3C-SiC in F-43m, interstitial H, charge +1
functional: r2SCAN + T-matrix
remark: not checked against measurements; the defect's scattering is probably a little low; a charged defect's resonance can depend on the cell's size; rough, as an atom is too loosely held to be harmonic; its structure depends on the supercell's size
lowest resonant phonon-scattering frequency, sharp or broad, from the scattering phase shifts: 2.0 THz

sapphire (Al2O3), N_i center, q = +3
functional: PBEsol (partly with r2SCAN force constants) + T-matrix
remark: not checked against measurements; the defect's scattering is probably a little low; a charged defect's resonance can depend on the cell's size
lowest resonant phonon-scattering frequency, sharp or broad, from the scattering phase shifts: 5.4 THz